We ran SevenNet-0 (machine-learned potential) on LuY2Fe3Co6 [R-3m] (remark: doubtful: the cell and its end members may not have kept one structure) and found that its ΔH_mix relative to LuY2Fe9 (R-3m) and LuY2Co9 (R-3m) is -27.31 meV atom⁻¹.